PET-MAD-S 1.6 (machine-learned potential) gives Fr2HfH6 (space group P-3m1) a Voigt–Reuss–Hill shear modulus of 6.36 GPa, a Young's modulus (Voigt–Reuss–Hill average) of 16.08 GPa, a C11 of 23.23 GPa, a C12 of 5.93 GPa, a C13 of 8.71 GPa and a C33 of 12.68 GPa.
SevenNet-0 (machine-learned potential) predicts that Sc4Sb2AsP (space group P-3m1) has a Voigt–Reuss–Hill shear modulus of 23.00 GPa, a Young's modulus (Voigt–Reuss–Hill average) of 62.65 GPa, a C11 of 96.54 GPa, a C12 of 60.69 GPa, a C13 of 64.97 GPa and a C33 of 108.6 GPa.